Calculated properties

Calculations on TiIr deposited on AlGaN2(10-10) with r2SCAN yield a γ_int of 0.46 J m-2. Calculations on the ML tungsten diselenide–a-MgO interface with r²SCAN with hybrid band edges (remark: a learned potential made the glass; this method failed its lab check) yield a conduction-edge offset (insulator relative to the semiconductor) of 2.103 eV and a valence-edge offset (hole barrier) of 1.795 eV.